GGA-PBEsol run on monoclinic tungsten diphosphide, (100) slab, film 11.1 angstroms in thickness finished: density of states within about 0.2 eV of the Fermi level = 0.432 states/eV per atom